First-principles data

| Formula | Case | Functional | Shortest distance from the molecule's Al to the surface's W [Å] | Shortest distance from the molecule's O to the surface's W [Å] | Height of the precursor's Al above the undisturbed layer's top heavy atom [Å] | Net Bader charge of the adsorbed molecule [e] |
|---|---|---|---|---|---|---|
| bare W(110) | isopropoxodimethylaluminium adsorbed on a full inhibitor layer of butanethiol (bound by BuSH → C4H9* + S* + ½ H2; 2.7 per nm²), less one molecule per cell,, 1.48 nm² cell | r²SCAN+rVV10 | 2.79 | 2.10 | -2.1 | -0.09 |